Calculations on body-centered tetragonal In (-1% uniaxial strain along [001]) with LDA yield a resistivity times mean free path, ρλ (in the basal plane) of 7.438 10⁻¹⁶ Ω m² and a resistivity times mean free path, ρλ (along c) of 7.124 10⁻¹⁶ Ω m².
Calculations on GaCuPdLa [R3m] with r²SCAN yield a resistivity times mean free path, ρλ (in the basal plane) of 9.826 10⁻¹⁶ Ω m² and a resistivity times mean free path, ρλ (along c) of 35.26 10⁻¹⁶ Ω m².
With PBEsol, we obtain for NiCuY2 [P4/mmm] a resistivity times mean free path, ρλ (in the basal plane) of 8.562 10⁻¹⁶ Ω m², a resistivity times mean free path, ρλ (along c) of 9.599 10⁻¹⁶ Ω m², a Poisson's ratio (Hill average) of 0.318, a longitudinal speed of sound in a polycrystal of 4.519 km/s, a transverse speed of sound in a polycrystal of 2.335 km/s and an elastic Debye temperature of 290.0 K.
Calculations on fcc Pt (+3% uniaxial strain along [001], other dimensions held) with SCAN yield a resistivity times mean free path, ρλ (in the basal plane) of 3.588 10⁻¹⁶ Ω m², a resistivity times mean free path, ρλ (along c) of 3.684 10⁻¹⁶ Ω m², an energy relative to the unstrained cell of 13.40 meV/atom and a uniaxial stress, positive in tension of 9.660 GPa.
With r²SCAN, we obtain for HfSb2 [I4/mmm] a resistivity times mean free path, ρλ (in the basal plane) of 12.91 10⁻¹⁶ Ω m² and a resistivity times mean free path, ρλ (along c) of 9.939 10⁻¹⁶ Ω m².
Calculations on ScGeTe [P4/nmm] with PBEsol yield a resistivity times mean free path, ρλ (in the basal plane) of 10.60 10⁻¹⁶ Ω m², a resistivity times mean free path, ρλ (along c) of 20.51 10⁻¹⁶ Ω m², a Poisson's ratio (Hill average) of 0.242, a longitudinal speed of sound in a polycrystal of 4.600 km/s, a transverse speed of sound in a polycrystal of 2.683 km/s and an elastic Debye temperature of 319.8 K.
With PBEsol, we obtain for LuCuGe [P63mc] a resistivity times mean free path, ρλ (in the basal plane) of 39.24 10⁻¹⁶ Ω m², a resistivity times mean free path, ρλ (along c) of 102.1 10⁻¹⁶ Ω m², a Poisson's ratio (Hill average) of 0.230, a longitudinal speed of sound in a polycrystal of 4.487 km/s, a transverse speed of sound in a polycrystal of 2.658 km/s and an elastic Debye temperature of 339.5 K.
With PBEsol, we obtain for SnLu2N [R-3m] a resistivity times mean free path, ρλ (in the basal plane) of 15.50 10⁻¹⁶ Ω m², a Poisson's ratio (Hill average) of 0.239, a longitudinal speed of sound in a polycrystal of 4.340 km/s, a transverse speed of sound in a polycrystal of 2.542 km/s and an elastic Debye temperature of 317.2 K.
Calculations on SnGaMg2 [I4/mmm] (on the lattice of Mg2AlSn) with PBEsol yield a resistivity times mean free path, ρλ (in the basal plane) of 7.042 10⁻¹⁶ Ω m² and a resistivity times mean free path, ρλ (along c) of 9.267 10⁻¹⁶ Ω m².
Calculations on Ti2NbNi [P4/mmm] with r²SCAN yield a resistivity times mean free path, ρλ (in the basal plane) of 5.948 10⁻¹⁶ Ω m² and a resistivity times mean free path, ρλ (along c) of 14.56 10⁻¹⁶ Ω m².
With r²SCAN, we obtain for NbVC2 [R-3m] a resistivity times mean free path, ρλ (in the basal plane) of 8.618 10⁻¹⁶ Ω m² and a resistivity times mean free path, ρλ (along c) of 11.12 10⁻¹⁶ Ω m².
With r²SCAN, we obtain for La2Au [R-3m] (on the lattice of La2Rh) a resistivity times mean free path, ρλ (in the basal plane) of 16.38 10⁻¹⁶ Ω m² and a resistivity times mean free path, ρλ (along c) of 15.53 10⁻¹⁶ Ω m².
With r²SCAN, we obtain for PtAu3 [P-6m2] a resistivity times mean free path, ρλ (in the basal plane) of 7.949 10⁻¹⁶ Ω m² and a resistivity times mean free path, ρλ (along c) of 12.78 10⁻¹⁶ Ω m².
With r²SCAN, we obtain for Cu2RhTa [I4/mmm] a resistivity times mean free path, ρλ (in the basal plane) of 7.663 10⁻¹⁶ Ω m² and a resistivity times mean free path, ρλ (along c) of 34.67 10⁻¹⁶ Ω m².
With PBEsol, we obtain for Pd4TaW [P4/mmm] a resistivity times mean free path, ρλ (in the basal plane) of 6.499 10⁻¹⁶ Ω m², a resistivity times mean free path, ρλ (along c) of 12.01 10⁻¹⁶ Ω m², a Poisson's ratio (Hill average) of 0.330, a longitudinal speed of sound in a polycrystal of 4.822 km/s, a transverse speed of sound in a polycrystal of 2.431 km/s and an elastic Debye temperature of 328.5 K.
With r²SCAN, we obtain for NiLaY2 [P4mm] a resistivity times mean free path, ρλ (in the basal plane) of 12.77 10⁻¹⁶ Ω m².